When the point defect H_As in Al8SbAs7 (space group F-43m) (site 24g of an ordered alloy, 4 Al neighbours, ⟨d⟩ = 2.47 Å) is calculated with DD-RSH-CAM, the distance from the H atom to its nearest neighbour, Al (charge +2) is 1.83 Å, the displacement of the H atom from the lattice site (charge +2) is 1.12 Å, the distance from the H atom to its nearest neighbour, Al (charge 0) is 1.88 Å, the displacement of the H atom from the lattice site (charge 0) is 1.33 Å, the distance from the H atom to its nearest neighbour, Al (charge -1) is 1.63 Å and the displacement of the H atom from the lattice site (charge -1) is 1.20 Å.